DFT results

Calculations on YSeH(11-20) surface (P-6m2) (film thickness 9.5 Å) with PW91 yield a surface energy of 1.03 J/m².
Calculations on zinc-blende SnGe(110) surface (6.6-Å-thick slab passivated with hydrogen) with PBE yield an electron affinity of 3.81 eV.